First-principles data

1. Ni2AlGe (P21): r2SCAN density 7.39 g/cm³, energy above competing phases 65 meV/atom, cohesive energy 4.60 eV/atom, states at Fermi level 0.37 per eV per atom
2. Dy6OsO12 (R-3): r2SCAN+rVV10 density 8.90 g/cm³, energy above competing phases -27 meV/atom
3. rhombohedral GeSe (R3m), no spin: r2SCAN+rVV10 density 5.49 g/cm³, cohesive energy 3.57 eV/atom; vs expt.: GeSe (Pnma): cohesive energy 642 kJ/mol (heats of formation); GeSe (orthorhombic, Pnma): density 5.52 g/cm³
4. ZnSi5P (P-3m1): r2SCAN+rVV10 density 2.85 g/cm³, energy above competing phases 40 meV/atom, cohesive energy 4.26 eV/atom
5. In6Ga6O15(AsO4)2 (P321): r2SCAN+rVV10 density 6.27 g/cm³, energy above competing phases 128 meV/atom, cohesive energy 4.66 eV/atom
6. SrDy2Al2O7 (I4/mmm): r2SCAN density 7.25 g/cm³, energy above competing phases -4 meV/atom
7. Au3NbTe4 (P-43m): r2SCAN+rVV10 density 8.29 g/cm³, energy above competing phases 1 meV/atom, cohesive energy 3.77 eV/atom
8. Mg2Cr8Pd9Pt4Ag (P4/mmm): r2SCAN density 10.81 g/cm³, energy above competing phases 9 meV/atom, cohesive energy 4.26 eV/atom, states at Fermi level 0.69 per eV per atom
9. Li2ScHfN3 (R3m): r2SCAN density 6.39 g/cm³, energy above competing phases 23 meV/atom, cohesive energy 5.57 eV/atom
10. ZrRuTe (F-43m): r2SCAN+rVV10 density 8.61 g/cm³, energy above competing phases -61 meV/atom, cohesive energy 5.89 eV/atom
11. ordered Mg0.6Zn0.4O (I4/mmm): r2SCAN density 4.97 g/cm³, energy above competing phases 41 meV/atom, cohesive energy 4.63 eV/atom
12. CuCd2GaS4 (P2): r2SCAN density 4.62 g/cm³, energy above competing phases 50 meV/atom, cohesive energy 3.29 eV/atom
13. NiTe3 (C2/m): r2SCAN+rVV10 density 7.39 g/cm³, energy above competing phases 53 meV/atom, cohesive energy 3.24 eV/atom, states at Fermi level 0.49 per eV per atom
14. KPd11Ag24 (Cm): r2SCAN density 10.44 g/cm³, energy above competing phases 53 meV/atom, cohesive energy 3.21 eV/atom, states at Fermi level 0.31 per eV per atom
15. RuOsTe4 (P212121): r2SCAN+rVV10 density 9.87 g/cm³, energy above competing phases 12 meV/atom, cohesive energy 4.49 eV/atom
16. Hf2Bi (P63/mmc): PBEsol density 13.45 g/cm³, energy above competing phases 128 meV/atom, states at Fermi level 0.62 per eV per atom
17. MnHf3Se7 (P-3): r2SCAN+rVV10 density 7.16 g/cm³, energy above competing phases 17 meV/atom, cohesive energy 5.27 eV/atom
18. zinc metaarsenite (P4/mnc): r2SCAN+rVV10 density 4.31 g/cm³, energy above competing phases 104 meV/atom, cohesive energy 4.05 eV/atom; vs expt.: ZnAs2O4 (leiteite, P21/c): density 4.62 g/cm³ (single crystal)
19. K10H(CH3)(CN2)4 (P-1): r2SCAN+rVV10 density 2.07 g/cm³, energy above competing phases 25 meV/atom, cohesive energy 4.05 eV/atom
20. BaLuYSn2Se (Pmmn): LDA density 7.21 g/cm³, energy above competing phases 54 meV/atom, states at Fermi level 0.40 per eV per atom
21. Mo3IrZn (Cmmm): r2SCAN density 12.15 g/cm³, energy above competing phases 115 meV/atom, cohesive energy 5.15 eV/atom, states at Fermi level 0.72 per eV per atom
22. KZnHTe (P63mc): r2SCAN+rVV10 density 3.94 g/cm³, energy above competing phases 7 meV/atom, cohesive energy 2.50 eV/atom
23. Co2NiGe3 (Cmmm): r2SCAN density 8.03 g/cm³, energy above competing phases 54 meV/atom, cohesive energy 4.38 eV/atom, states at Fermi level 0.41 per eV per atom
24. smithsonite (ZnCO3) (R-3c): r2SCAN density 4.46 g/cm³, energy above competing phases -100 meV/atom, cohesive energy 5.10 eV/atom; vs expt.: density 4.44 g/cm³ (trigonal, 298 K)